Simulation summary

Formula	Symmetry	Case	Method	Remark	Result
BaPt2Ga2	-	(100) film, about 9 Å thick, with Sn for the outermost Ga	DFT-PBEsol	-	electronic DOS in a window of about ±0.2 eV centered on the Fermi energy 0.589 states/eV per atom
rhodochrosite (MnCO3)	R-3c	neutral C vacancy, 40-atom cell	DFT-PBEsol	-	cell spin magnetic moment 2 μB; maximum local spin moment 3.716 μB
rhombohedral BiFeO3	R3c	Cu substituting for Fe, 1 in 8	DFT-HSE06	-	calculated widest gap in the density of states around E_F 2.078 eV; calculated highest occupied to lowest unoccupied eigenvalue gap 2.078 eV; cell spin magnetic moment 3 μB; maximum local spin moment 4.064 μB
LiIn2BiS2	I-4m2	-	DFT-HSE06	-	electronic DOS in a window of about ±0.4 eV centered on the Fermi energy 0.074 states/eV per atom
Pd3CuO6	R3	-	DFT-r2SCAN	-	electronic DOS in a window of about ±0.4 eV centered on the Fermi energy 0.524 states/eV per atom
ZrNi6Si4	P-6m2	-	DFT-PBEsol	-	electronic DOS in a window of about ±0.4 eV centered on the Fermi energy 0.500 states/eV per atom
Sr3Mg2Al4	C2/m	-	DFT-HSE06	doubtful: it includes the strain energy of another functional's geometry	ΔE_f -0.1 eV/atom
Pd8Cu3	C2/m	(100) slab, film thickness 8.3 Å	DFT-r2SCAN	-	electronic DOS in a window of about ±0.2 eV centered on the Fermi energy 1.242 states/eV per atom
RhPdNiAl	F-43m	(110) slab, film thickness 6.3 Å	PBEsol+SOC	-	electronic DOS in a window of about ±0.2 eV centered on the Fermi energy 1.054 states/eV per atom; maximum local spin moment 0.679 μB; largest magnitude of the atomic orbital moment μ_L 0.069 μB
Al6P4AsSb	Pm	-	DFT-r2SCAN	-	lattice constant a 6.892 Å; length of lattice vector b 3.976 Å; length of lattice vector c 9.739 Å
LiCo6Ge6	P6/mmm	-	DFT-PBEsol	-	ΔE_f -0.3 eV/atom
SrMgSi	Pnma	(100) surface, 3.9 Å film	CHGNet 0.3.0+D3(BJ) (machine-learned potential)	-	γ_surf 0.8 J/m2
HfPdCuGa	F-43m	-	DFT-r2SCAN	-	electronic DOS in a window of about ±0.2 eV centered on the Fermi energy 0.335 states/eV per atom; Fermi-surface average of v_F 5.478 10⁵ m/s
Ca4AuZn	P4/mmm	neutral Ar interstitial, 24-atom cell	DFT-PBEsol	-	electronic DOS in a window of about ±0.4 eV centered on the Fermi energy 0.752 states/eV per atom
Sc3Pd2Ni	P-3m1	(10-10) slab, film thickness 11.8 Å	DFT-r2SCAN	-	calculated VBM–CBM gap 0.0 eV
EuPdGe3	I4mm	(100) slab, film thickness 6.6 Å	DFT-PBEsol	-	average distance from each atom to its closest neighbor 2.606 Å; slab thickness between the outermost nuclei 4.685 Å; minimum interatomic distance 2.406 Å